intermediate structure of parallel bilayer WS2 halfway between the AbA BcB and AbA CaC configurations, under -2% biaxial strain, stacking listed bottom to top, anions in uppercase | HSE06-D3(BJ) on r2SCAN+rVV10 geometries (remark: not checked against measurements; sensitive to the layer spacing, which this method didn't relax) | total energy minus that of the AbA BcB stacking sequence: 24.16 meV per unit cell
AbA CaC-stacked van der Waals heterostructure of monolayer MoSSe (S-Mo-Se, S side down) on monolayer MoSe2, site order bottom to top, uppercase = anion, coherently strained layers | RPA@PBEsol on r2SCAN+rVV10 geometries (remark: not checked against measurements; sensitive to the layer spacing, which this method didn't relax) | total energy minus that of the AbA BcB stacking sequence: 6.63 meV per unit cell
bilayer of WSSe (Se-W-S from the bottom) on WSSe (S-W-Se from the bottom) midway between AbA BcB and AbA CaC stacking, stacking notation starts at the bottom, capitals mark anions | HSE06-D3(BJ) on r2SCAN+rVV10 geometries (remark: not checked against measurements; sensitive to the layer spacing, which this method didn't relax) | total energy minus that of the AbA BcB stacking sequence: 25.77 meV per unit cell
parallel bilayer of H-MoTe2 in AbA AbA stacking, under +2% biaxial strain, stacking listed bottom to top, anions in uppercase | r2SCAN+rVV10 (remark: not checked against measurements) | total energy minus that of the AbA BcB stacking sequence: 90.42 meV per unit cell | d_int (distance between the layers' facing atomic planes): 4.267 Å
parallel bilayer of trigonal prismatic MoSe2 with metal over metal and anion over anion, under -2% biaxial strain, stacking listed bottom to top, anions in uppercase | optB86b-vdW (remark: not checked against measurements; sensitive to the choice of valence shells) | total energy minus that of the AbA BcB stacking sequence: 68.24 meV per unit cell | d_int (distance between the layers' facing atomic planes): 3.794 Å
a parallel bilayer of WSe2 midway between AbA BcB and AbA CaC stacking, at +2% biaxial strain, sites lettered from the bottom, anions in capitals | r2SCAN+rVV10 (remark: not checked against measurements) | total energy minus that of the AbA BcB stacking sequence: 15.73 meV per unit cell | d_int (distance between the layers' facing atomic planes): 3.360 Å
AbA CaC-stacked van der Waals heterostructure of monolayer WSSe (S-W-Se, S side down) on monolayer MoSe2, site order bottom to top, uppercase = anion, coherently strained layers | HSE06-D3(BJ) on r2SCAN+rVV10 geometries (remark: not checked against measurements; sensitive to the layer spacing, which this method didn't relax) | total energy minus that of the AbA BcB stacking sequence: 7.87 meV per unit cell
a bilayer of MoSSe (S-Mo-Se from the bottom) on MoSSe (Se-Mo-S from the bottom) midway between AbA BcB and AbA CaC stacking, sites lettered from the bottom, anions in capitals | LDA (remark: not checked against measurements) | total energy minus that of the AbA BcB stacking sequence: 21.28 meV per unit cell | d_int (distance between the layers' facing atomic planes): 2.988 Å
a bilayer of H-MoSTe (Te-Mo-S from the bottom) on WSe2 with its upper layer shifted 7/12 of the cell's long diagonal from AbA AbA stacking, sites lettered from the bottom, anions in capitals, strained to a common lattice, AbA BcB is at 1/3 | r2SCAN+rVV10 (remark: not checked against measurements) | total energy minus that of the AbA BcB stacking sequence: 3.14 meV per unit cell | d_int (distance between the layers' facing atomic planes): 3.542 Å | change in electrostatic potential from the bottom vacuum to the top vacuum: -1432.8 mV
parallel bilayer of MoS2 with its upper layer shifted 1/6 of the cell's long diagonal from AbA AbA stacking, at +1% biaxial strain, sites lettered from the bottom, anions in capitals, AbA BcB is at 1/3 | r2SCAN+rVV10 (remark: not checked against measurements) | total energy minus that of the AbA BcB stacking sequence: 44.96 meV per unit cell | d_int (distance between the layers' facing atomic planes): 3.454 Å | change in electrostatic potential from the bottom vacuum to the top vacuum: -9.1 mV